At the rev-vdW-DF2 level, H2O2* → OOH* + H* on Ir(111) already carrying 2.9 × 10¹⁴ CH2CHCH2/cm² (1.03 nm² cell) (remark: this method missed its lab check on clean surfaces' barriers; it binds differently on the clean surface) shows a TS energy shift, covered minus clean surface, gas-referenced of -0.04 eV.
According to rev-vdW-DF2, dissociation of adsorbed SiCl3 into SiCl2* and Cl* on Ni-terminated δ-Ni2Si(100) (lattice parameters b < a < c) bearing 13.4 Si atoms per nm² (1.05 nm² cell) (remark: this method missed its lab check on clean surfaces' barriers; the barrier may be too high, as the path starts above the reactants' lowest state; the saddle has no imaginary mode on a rigid slab; the surface itself rearranges) has a TS energy shift, covered minus clean surface, gas-referenced of 0.80 eV.
According to RPBE//rev-vdW-DF2, the reaction SiH2I2* → SiH2I* + I* on Si-terminated CoSi2(111) precovered with 0.7 iPr-dad per nm² (1.49 nm² cell, iPr-dad: 1,4-diisopropyl-1,4-diazabutadiene) (remark: DFT didn't follow the whole path; the clean surface's cell may differ in width) has a TS energy shift, covered minus clean surface, gas-referenced of 0.27 eV.
At the RPBE//rev-vdW-DF2 level, the dissociation of adsorbed N2H4 into 2 adsorbed NH2 on Mo(321) with 3.0 preadsorbed (CH3)3CN per nm² (1.67 nm² cell) (remark: the layer has a lower arrangement that the search missed; the layer rearranges into a higher form than its reference, and a lower one may exist; the search may have missed a lower arrangement of the layer; the clean surface's cell may differ in width) shows a TS energy shift, covered minus clean surface, gas-referenced of 0.92 eV.
According to optB88-vdW//rev-vdW-DF2, the reaction HCOOH* → COOH* + H* on Ru(0001) precovered with 1.3 cod per nm² (1.59 nm² cell, cod: 1,5-cyclooctadiene) (remark: the same calculation in rev-vdW-DF2 missed its lab check on clean surfaces' barriers; the clean surface's cell may differ in width) has a TS energy shift, covered minus clean surface, gas-referenced of 0.16 eV.
At the RPBE//rev-vdW-DF2 level, the Mo(CO)6* → Mo(CO)5* + CO* step on Si-terminated tetragonal-phase MoSi2(112) at an I pre-coverage of 4.8 nm⁻² (1.65 nm² cell) (remark: it binds differently on the clean surface) shows a TS energy shift, covered minus clean surface, gas-referenced of 0.38 eV.
At the r2SCAN+rVV10//rev-vdW-DF2 level, the reaction Ru(C6H6)(chd)* → Ru(cyclo[CCHCHCHCHCH])(chd)* + H* on Al-terminated RuAl(100) precovered with 6.2 CH3 per nm² (1.61 nm² cell, chd: 1,3-cyclohexadiene) (remark: the same calculation in rev-vdW-DF2 missed its lab check on clean surfaces' barriers; the barrier may be too high, as the path starts above the reactants' lowest state; it binds differently on the clean surface) shows a TS energy shift, covered minus clean surface, gas-referenced of 1.15 eV.
At the RPBE//rev-vdW-DF2 level, the reaction Si2Cl6* → SiCl2SiCl3* + Cl* on Si-terminated PtSi(011) (axes b < a < c) precovered with 5.7 Cl per nm² (1.58 nm² cell) (remark: the surface itself rearranges; DFT didn't follow the whole path; it binds differently on the clean surface) shows a TS energy shift, covered minus clean surface, gas-referenced of 2.48 eV.